Within r²SCAN+rVV10, C10H8ClMnN3O2 (P-1) is found to have a mean combined spin moment of each Mn atom and the polarization it induces of 5 μB.